DFT results

When ZnBe2Si3N6 (C2) is calculated with r²SCAN, the bulk elastic modulus is 231 GPa.